V5MoFe4 (P4/mmm)
functional: DFT (PBEsol)
remark: without LO-TO splitting
highest phonon wavenumber at q = 0 (without LO–TO splitting): 329 cm^-1

Cd2Zn3Se5 (#160), neutral Se-site vacancy (site 4 of 5), vs. pure elements, 40 atoms/cell
functional: DFT-LDA
remark: doubtful: it includes the strain energy of another functional's geometry
E_form: 3.10 eV

Ag5Cu2 (#166), (11-20) surface, d_slab = 7.0 Å
functional: BEEF-vdW
remark: doubtful
N(E) within ~0.2 eV of EF: 0.325 states/eV per atom

Y6CSe3S2 (#12), (010) surface, d_slab = 5.8 Å
functional: HSE06 hybrid DFT
computed band gap Eg: 0.00 eV

Ta3In, thin film exposing the (110) face, around 7 Å in thickness
functional: DFT (PBEsol)
WF: 4.80 eV

LaScPd2Ga2 (#164), (10-10) surface, d_slab = 11.5 Å
functional: HSE03+SOC
remark: doubtful: it includes the strain energy of another functional's geometry
surface energy: 1.49 J m-2

Pt2Cu (C2/m), Zn substituting for Cu (next to 2 Cu and 10 Pt), 8.33% Zn
functional: DFT (PBEsol)
N(E) within ~0.4 eV of EF: 0.837 states/eV per atom

Ti3Pt5 (#123)
functional: optPBE-vdW
N(E) within ~0.2 eV of EF: 0.536 states/eV per atom